## Sr2MnReSi2 (P-4m2)
HISS results
remark: doubtful
average volume per atom: 25.1 Å^3/atom

## AuPd2RhSc4 (R-3m, no. 166)
DFT (PBEsol) results
average volume per atom: 17.5 Å^3/atom

## AlZnCu4 (C2/m, no. 12)
DFT (PBEsol) results
average volume per atom: 12.1 Å^3/atom

## Hf4Pt2NiPdGe4 (Cm)
PET-OMat-S (machine-learned potential) results
average volume per atom: 18.9 Å^3/atom

## SnSi3 (Cm)
PET-OMat-S (machine-learned potential) results
average volume per atom: 26.0 Å^3/atom

## CaBa5 (P-62m, no. 189)
BEEF-vdW results
average volume per atom: 58.7 Å^3/atom

## ZrSeS (Imma, no. 74)
DFT (LDA) results
average volume per atom: 23.3 Å^3/atom

## YbNi (Pnma, no. 62)
DFT (PBEsol) results
average volume per atom: 19.0 Å^3/atom

## Pd10IrZn5 (Immm, no. 71)
PET-MAD-S 1.6 (machine-learned potential) results
average volume per atom: 14.3 Å^3/atom

## TiZr2HfO8 (Imm2, no. 44)
SevenNet-0 (machine-learned potential) results
average volume per atom: 12.5 Å^3/atom

## Lu4SiCCl4 (P2/m, no. 10)
r2SCAN+D3(BJ) results
average volume per atom: 22.0 Å^3/atom

## Ru2TiTa (P4/mmm, no. 123)
DFT (PBEsol) results
average volume per atom: 14.8 Å^3/atom

## CuSn3O4 (Amm2, no. 38)
DFT (LDA) results
average volume per atom: 16.4 Å^3/atom

## La2OSe2 (Cmc21, no. 36)
DFT (PBEsol) results
average volume per atom: 24.3 Å^3/atom

## Y6AuAg5 (P2/m)
PET-OMat-S (machine-learned potential) results
average volume per atom: 24.0 Å^3/atom

## FeSr2O3 (Immm, no. 71)
DFT (PBEsol) results
remark: doubtful
average volume per atom: 14.3 Å^3/atom

## Al3Ga2RuSc3 (P-62m, no. 189)
r2SCAN+SOC results
average volume per atom: 17.6 Å^3/atom

## Nb3AsS6 (P21/m)
DFT (PBEsol) results
average volume per atom: 17.7 Å^3/atom

## MnTa4 (I4/m, no. 87)
r2SCAN+rVV10 results
average volume per atom: 16.4 Å^3/atom

## SnAlAu2Ba (P4/nmm, no. 129)
DFT (PBEsol) results
average volume per atom: 23.7 Å^3/atom

## Al3Sc2La (P4/mmm, no. 123)
r2SCAN+SOC results
average volume per atom: 21.8 Å^3/atom

## GaCuGe3 (P3121, no. 152)
PET-OMat-S (machine-learned potential) results
average volume per atom: 18.2 Å^3/atom

## NiRh7 (Immm, no. 71)
DFT (r2SCAN) results
average volume per atom: 13.5 Å^3/atom

## MoRu7 (P-6m2)
PET-MAD-S 1.6 (machine-learned potential) results
average volume per atom: 13.8 Å^3/atom